First-principles data

Formula, Space group, Case, Method, Result
Bi1 Br2 I4 Na2 Tl1, "P1, triclinic", -, MACE-MPA-0+D3(BJ) (machine-learned potential), V/N 38.4 Å^3/atom
magnesium cadmium zinc oxide (Mg2CdZnO4), "P4mm, tetragonal", -3% biaxial strain in the (001) plane, r2SCAN meta-GGA, strain component in the direction normal to (001) 6.452 %
intermetallic ZrZnGa, "C2/m, monoclinic", on the lattice of ZrAuGa, AM05, calculated band gap 0.00 eV
Al1 As1 Ga2 S3, "Cm, monoclinic", -, AM05, calculated smallest direct gap 0.959 eV